Simulation summary

| formula | space group | system | method | remark | result |
|---|---|---|---|---|---|
| β-silicon nitride | - | Si vacancy adjacent to an O interstitial defect | PBE0 | the host may rearrange around v_Si–O_i(-5); v_Si–O_i(-5) may not be converged; the host may rearrange around v_Si–O_i(-6); v_Si–O_i(-6) may not be converged; v_Si–O_i can rearrange into a lower defect | transition level above valence band (-5/-6) 4.64 eV |
| Li8Nb2O9 | P-1 | N on O's site, site 2i at 0.1 0.38 0.66, in the growth that favours it most | r2SCAN with HSE06 band edges | further charges may be stable | formation energy with Fermi level in mid gap 1.78 eV |
| Sr2ScSbO6 | No. 14 | N incorporated on the O sublattice, site 4e at 0.31 0.23 0.03, in the growth that favours it most | r2SCAN with HSE06 band edges | - | formation energy with Fermi level at valence band top (charge +1) 1.60 eV; formation energy with Fermi level at valence band top (charge 0) 3.07 eV; formation energy with Fermi level at valence band top (charge -1) 5.37 eV |
| Sc-Ag-Al compound Sc4AgAl3 | No. 47 | (010)-oriented surface, Sc2Al2 termination above Sc2AgAl and, on the other side, Sc2AgAl termination above Sc2Al2 | DFT-r2SCAN | - | mean surface energy 1.34 J/m²; mean tensile surface stress averaged over directions 1.5 N/m |
| Gd2S3-type yttrium oxide | No. 62 | interstitial O, in the growth that favours it most | r2SCAN with HSE06 band edges | further charges may be stable | formation energy with Fermi level at valence band top (charge 0) 2.51 eV; formation energy with Fermi level at valence band top (charge -2) 5.93 eV |
| copper scandium gallium oxide (Cu2ScGaO4) | No. 164 | Ga-on-Sc antisite defect | r2SCAN with HSE06 band edges | - | unpaired electrons (charge +1) 1; unpaired electrons (charge 0) 0.00 |
| rock-salt CrN | Fm-3m | (311) surface, ending in half a plane of N over Cr | DFT-r2SCAN | - | outer atoms move out from slab middle (N) -0.13 Å |
| scheelite-type CaZnF4 | - | interstitial F | r2SCAN with HSE06 band edges | further charges may be stable | transition level above valence band (0/-1) 2.88 eV; transition level below conduction band (0/-1) 4.87 eV |
| C10H18N2O7 (010) | No. 7 | half a layer of H termination above HO (out of CHO), H (out of CH), CH, CH (out of CH2), C (out of CH3), H, O, C (out of CON), ON (out of CON), 3 H (out of CH3), H (out of CH2), C (out of CH), C (out of CHO), H, half a layer of H and H | r2SCAN+rVV10 | - | surface energy 0.3 J/m2 |
| magnesium nickel oxide (MgNiO2) | No. 141 | (001)-oriented surface, MgNiO2 termination above MgNiO2, from the bulk band edges | DFT-HSE06 | - | ionization potential 5.7 eV |
| Cu-Al compound Cu3Al | No. 59 | (100)-oriented surface, Cu3Al termination above Cu3Al | DFT-r2SCAN | - | work function 4.9 eV |
| Cu3Zn(OH)6Cl2 | No. 164 | - | r2SCAN+rVV10 | - | layer net moment 3 μB per formula unit; layer thickness between outermost nuclei 4.02 Å; layer strain when freed 0.0 %; layer spacing in the crystal 5.69 Å; shortest contact between layers 2.27 Å |
| sodium barium tantalum oxide (NaBa3TaO6) | No. 167 | Na-on-Ba antisite defect | DD-RSH-CAM | further charges may be stable | transition level above valence band (+1/-1) 1.90 eV; transition level below conduction band (+1/-1) 4.44 eV |
| Ti2VO5 | C2/c | (100) surface, ending in half a plane of VO over O, from the bulk band edges | r2SCAN+U | - | ionization potential 4.2 eV |
| Y3Cu3Sb4 | I-43d | interstitial Cu | DFT-HSE06 | - | transition level above valence band (+1/0) 0.63 eV; transition level below conduction band (+1/0) 0.00 eV |
| delafossite KCeS2 (10-11) | - | half a layer of K termination above S, from the bulk band edges | r2SCAN+rVV10 | - | electron affinity 2.0 eV |